DFT results

formula & symmetry & case & functional & remark & result \\
\hline
gas-phase protolysis Nb((CH3)3CN)(N(CH3)2)3 + HCl → Nb((CH3)3CN)(N(CH3)2)2Cl + HN(CH3)2 & - & - & ωB97X-D3(BJ) & - & internuclear separation of the reacting Nb–N bond in the first reactant 2.00 Å; BO_Mayer(Nb–N) of the reacting bond in reactant 1 0.85; Nb partial charge in the first reactant (Hirshfeld scheme) 0.78 e; length of the reacting H–Cl bond in the second reactant 1.28 Å; H-Cl Mayer BO (reacting bond, reactant 2) 0.99 \\
hydrogen-terminated silicon (110) surface with one H atom on each topmost Si & - & (dimethylamino)trimethylsilane adsorbed, 1.25 nm² supercell & transition-state theory on rev-vdW-DF2//r2SCAN+rVV10 & not checked against measurements & 150 °C rate constant for desorption as the intact molecule, as log10(k/s⁻¹) 12.8 \\
the gas-phase dissociative ionization e⁻ + Zr(SiMe3)Cl3 → ZrCl3 + SiMe3⁺ + 2 e⁻ & - & - & B2GP-PLYP-D3(BJ)//ωB97X-D3(BJ) & not checked against measurements & E_th (thermochemical, 0 K) 8.69 eV \\
the gas-phase ion-pair formation e⁻ + SiH2(SMe2) → SiH2⁻ + Me2S⁺ + e⁻ & - & - & ωB97M-V//ωB97X-D3(BJ) & not checked against measurements & E_th (thermochemical, 0 K) 8.68 eV \\
2H-WSe2 & - & Nb on the W site, best-case growth conditions for incorporation, μ_Nb = -1.6 eV and μ_W = -0.42 eV with the elemental standard states as zero & r2SCAN+rVV10 with HSE06 band edges + a hydrogenic model with r2SCAN's band mass & not checked against measurements & E_form at the VBM (q = 0) 0.26 eV \\
SiO2(101) (α-cristobalite, single SiOH: 4.9 nm⁻²) & - & Al atom (bonded to 4 Cl) of intact adsorbed Al2Cl6, 0.61 nm⁻² coverage & HSE06 ΔSCF on r2SCAN+rVV10 geometries & not checked against measurements; partly dissociated, with a bond stretched by over 18%; at best metastable, as a reacted form is lower & Al 2p3/2 core-level shift with respect to Al bound to 4 Cl atoms in gaseous Al2Cl6 -1.40 eV \\
bare NiSi(010), in the setting Pnma, whose b is the shortest axis & - & surface Ni atom (bonded to 4 Si, and to Cl of the adsorbate; 0.1 Å above the adsorbate-free surface's top heavy atom) beside reacted Si2Cl6 (split into Cl4Si2 (on Ni and Si) and 2 × Cl (on Si)), coverage 0.89 per nm² & RPBE ΔSCF on r2SCAN+rVV10 geometries & its lab check passed, but had no case like this; the thin slab distorts; the surface is metastable, as it has a lower form; other products may be lower & E_B(Ni 2p3/2) − E_B(substrate Ni 2p3/2) -0.88 eV \\
the gas-phase dissociative ionization e⁻ + SiH(OMe)2 → Si(OMe)2 + H⁺ + 2 e⁻ & - & - & B2GP-PLYP-D3(BJ)//ωB97X-D3(BJ) & not checked against measurements & E_th (thermochemical, 0 K) 15.27 eV \\
bare Mo(110) & - & N atom (bonded to 2 C and Ti) of intact adsorbed Ti(NMe2)4, coverage 0.89 per nm² & r2SCAN ΔSCF on r2SCAN+rVV10 geometries & not checked against measurements & initial-state part of the N 1s shift (relative to N bonded to 2 C and Ti in gaseous Ti(NMe2)4, after adding the adsorbate-free surface's work function) 1.59 eV \\
Al2Y & Fd-3m & randomly placed Y vacancies, 5.9 per 100 lattice sites, or 18% of the Y sites & PBEsol & - & typical Y–Y NN distance 3.40 Å; typical nearest-neighbor distance from Y to Al 3.14 Å; typical Al–Al NN distance 2.72 Å \\
wurtzite GaN with Mg on 4.17% of the cation sites and Hf on 4.17% of the cation sites & - & stress-free, one quasi-random Ga44Mg2Hf2N48 cell & PBEsol & not checked against measurements & longitudinal acoustic velocity along c (open circuit) 7.54 km/s \\
a-InGaZnO4 (low density, 5.53 g/cc) & - & In atom (neighbours O at 2.03, 2.07, 2.17, 2.18 and 2.23 Å; nearest metal Ga at 2.94 Å; 2.26 Å from the defect) at an O vacancy (charge +1; the missing O was bonded to 3 In and 1 Ga; nearest metals Ga at 1.8 Å, In at 2.3 Å, In at 2.5 Å, In at 2.7 Å and Ga at 3.3 Å) & HSE06 on r2SCAN geometries & not checked against measurements; a learned potential made the glass; this method's Ga and In couplings were 30 to 70% too small in two measured radicals; the isotropic part lacks core polarization; this form is never the stable one in HSE06 & ¹¹⁵In isotropic hyperfine coupling constant -1.0 MHz; smallest-magnitude eigenvalue of the In-115 hyperfine matrix -9.1 MHz; principal ¹¹⁵In hyperfine coupling constant of intermediate magnitude -10.5 MHz; largest-magnitude eigenvalue of the In-115 hyperfine matrix 16.7 MHz \\
the gas-phase dissociative ionization e⁻ + PbO2 → PbO + O⁺ + 2 e⁻ & - & - & B2GP-PLYP-D3(BJ)//ωB97X-D3(BJ) & not checked against measurements & E_th (thermochemical, 0 K) 15.19 eV \\
rearranged bare monoclinic HfO2(001) after adsorption of 2.8 HBr/nm² & - & 1.05 nm² surface cell & r2SCAN+rVV10 & from a provisional projection & average Br–Hf ICOHP of added Br bonded to 2 Hf -2.91 eV; mean ICOBI per Br–Hf bond, added Br with 2 Hf neighbors 0.48 \\
near-interface oxygen vacancy in a-ZrO2/a-SiO2 & - & a-SiO2 side, 3.1 Å from interface 1, site with 2 Si nearest neighbors & HISS & one site in one model; a metastable level in HSE06; the same calculation in HSE06 missed its lab check & ε(+2/+1) − E_VBM, a-ZrO2 4.03 eV; ε(+1/0) − E_VBM, a-ZrO2 2.90 eV \\
added nitrogen atom in amorphous Ta4N5 & - & mean of the model structures & r²SCAN & not checked against measurements; the glass itself settled at a site, which makes this unsure; a most stable site has a host atom moved to another place, and a lower one may have been missed; a learned potential made the glass & zero-point correction to the solution energy at the most stable site (from N2 gas) 0.03 eV \\
hcp Ru (32-52) twin boundary & - & - & LAK + Landauer transport & the same calculation in r2SCAN missed its lab check & AR 0.740 fΩ m²; mean probability of electron backscattering at the interface 53.3 %; Landauer conductance divided by cross-sectional area 0.7201 ×10¹⁵ S/m² \\
a-SiOC (9 at.% C, H-free, Si42C10O64 supercell) & - & one CH4 molecule, in the ring of 9 Si and 9 O forming one cell's limiting constriction, whose centre lies 2.44 Å from the nearest atom of the undistorted network, shortest contact 2.21 Å for H···O & r2SCAN+rVV10 & the glass is a bond-switching model & diffusion jump length λ 5.5 Å; greatest start-to-end displacement of an atom of the glass matrix in the activated hop 0.1 Å; single-hop migration barrier from the shallower site (coarser settings) 0.64 eV; energy barrier for that single jump from its lower-energy side at coarser settings 0.91 eV \\
rhombohedral ZrCl & R-3m & r2SCAN lattice parameters and atomic positions & r2SCAN + Boltzmann transport with a constant relaxation time & this method missed its lab check on Hall coefficients for a constant mean free path; without dispersion, so weakly bound layers or chains may lie too far apart; the lattice has imaginary phonons at 295 K in one or more functionals; the mean Hall coefficient's sign depends on the scattering that is assumed; so anisotropic that a polycrystal's value can lie far from the mean; numerically unsure, as it hardly conducts in one direction & 295 K ordinary Hall coeff. (low field, B along a, − for electrons, + for holes) -73.5 ×10⁻¹⁰ m³/C; R_H (ordinary, B → 0, B ∥ c, T = 295 K, negative if electron-like) 48.5 ×10⁻¹⁰ m³/C; 295 K ordinary Hall coeff. (low field, avg. over directions, − for electrons, + for holes) -32.8 ×10⁻¹⁰ m³/C \\
HfO2 on InAs(001) (In-term.) & - & O atom (bonded to 2 Hf at 1.92 to 2.01 Å with an angle of 138°; 2.6 Å into the amorphous HfO2 from the interface) in a stack & HSE06 ΔSCF & atoms' shifts narrowly missed their lab check; one small model of the interface & O 1s BE shift (reference: mean peak position inside the amorphous HfO2 film) -0.89 eV \\
gaseous Ru(acnac)2 & - & acnac: 4-methylamino-3-penten-2-onato & PBE0-D3(BJ) & - & dipole moment of the molecule, μ 0.00 D; E(HOMO) -5.15 eV; calculated E_LUMO − E_HOMO 3.43 eV; ZPE 811.5 kJ/mol; S° at T = 298 K 599 J/(mol K); harmonic vibrational frequency of the most intense IR band 1577 cm^-1 \\
HfF4(100) facet & - & reaction Hf* + F* + Al(CH3)3(g) → Hf(CH3)* + AlF(CH3)2(g) at a top Hf atom (originally bonded to 6 F), 1.52 nm² surface cell & rev-vdW-DF2//r2SCAN+rVV10 & not checked against measurements & reaction energy of ligand uptake 0.20 eV \\
Ge & - & single vacancy paired with a H interstitial, spin-polarized, total moment 1 μB at charge state 0 and 0 μB at charge state -1 & HSE06 & the spin is unsure; such values missed their lab check & PL FWHM (0 K, electron capture, initial charge 0) 0.09 eV; spectral width of the emission at T = 0 K (h⁺ capture, initial q = -1) 0.05 eV \\
Ta_1 on clean RuO2(110) & - & incl. any reaction with the surface & r2SCAN+rVV10 & this method missed its lab check; it reacts with the surface, and a lower structure may well be missing; the slab's magnetism may be an artefact & energy released on adsorbing a free atom from vacuum (positive if exothermic) 11.96 eV \\
Si32P4O74 supercell representing PSG with Si/P = 8 & - & reaction P-O + H2O → P-OH + H-O of one molecule with one P-O bond, min. found across such bonds & PBE0-D3(BJ) on r2SCAN+rVV10 geometries & the same calculation in r2SCAN+rVV10 missed its lab check on reaction energies; the glass is a bond-switching model & reaction energy ΔE referenced to the isolated molecule and the bare glass, negative if favorable -0.76 eV \\
β-Ga2O3:Y (C2/m) with [Y] = 1.6×10²¹ cm⁻³ (4.17% of the Ga sites) & - & dopants: neutral and periodic, site neighbors: 6 O, lattice: undoped r2SCAN, site symmetry: m, SOC: off & LAK on r2SCAN geometries & not checked against measurements & VBM shift upon doping, with host-core alignment -0.020 eV; valence-band-edge spectral weight after doping 94 %; Y character of the VBM 0.4 %; CBM energy of the doped crystal relative to the pristine CBM, after alignment at the host cores 0.151 eV; spectral weight retained by the conduction band edge 93 %; percentage contribution of yttrium to the conduction band minimum (CBM) 0.9 % \\
perovskite SrSnO3 & - & (001) film at -2% biaxial strain, space group P21/m, pseudocubic axes a ≤ b & r2SCAN+rVV10 & this method missed its lab check; r2SCAN+rVV10 missed a lab check of how strain shifts anatase's soft mode & soft-mode frequency along the a axis 154 cm^-1; ω_soft (E ∥ b) 148 cm^-1; soft phonon frequency for polarization along c 222 cm^-1; relative contribution of the soft mode to the lattice dielectric constant along a 0.28; fractional soft-mode contribution to ε_ion along b 0.25; soft-mode share of the c-axis lattice permittivity 0.10 \\
hexagonal Al3Y & P63/mmc & V_Al-V_Y divacancy & r2SCAN + transition-state theory with r2SCAN vibrations & this method missed its lab check on diffusion in compounds; a lower path may exist & lg D of the migrating defect in the [001] direction (c axis), D in cm² s⁻¹, 300 °C -17.7 \\
Mo(CO)6 adsorbed on bare InP(110) & - & coverage 0.68 per nm², intact & RPBE-D3//r2SCAN+rVV10 & the same calculation in r2SCAN+rVV10 missed its lab check & E_ad (negative values indicate attraction to the surface) -0.43 eV \\
orthorhombic YNi4Si & Cmmm & in the setting with a < b & RPBE + Boltzmann transport & the same calculation in r2SCAN missed its lab check & ρ_a(295 K), phonon-limited 21.4 μΩ cm; ρ_ph along the b axis at 295 K 13.1 μΩ cm; ρ_ph along the c axis at 295 K 16.4 μΩ cm; directionally averaged electron-phonon resistivity at 295 K 16.3 μΩ cm \\
rhombohedral In3Te4 & R-3m & r2SCAN lattice parameters and atomic positions & PBEsol + Boltzmann transport with a constant relaxation time & the same calculation in r2SCAN missed its lab check on Hall coefficients for a constant mean free path; without dispersion, so weakly bound layers or chains may lie too far apart; so anisotropic that a polycrystal's value can lie far from the mean & 295 K ordinary Hall coeff. (low field, B along a, − for electrons, + for holes) -24.5 ×10⁻¹⁰ m³/C; R_H (ordinary, B → 0, B ∥ c, T = 295 K, negative if electron-like) -13.8 ×10⁻¹⁰ m³/C; 295 K ordinary Hall coeff. (low field, avg. over directions, − for electrons, + for holes) -20.9 ×10⁻¹⁰ m³/C \\
elementary step CH2CHC* + * → CHCHC* + H* on θ-CuAl2(001) with Al termination & - & - & harmonic transition-state theory on RPBE//rev-vdW-DF2 & - & log10 of the forward rate coefficient in s⁻¹ at 200 °C -1.2; log10 of the forward rate coefficient in s⁻¹ at 300 °C 1.3; log10 of the forward rate coefficient in s⁻¹ at 400 °C 3.1; log10(k_rev/s⁻¹) at 300 °C, per site at unit coverages 4.6 \\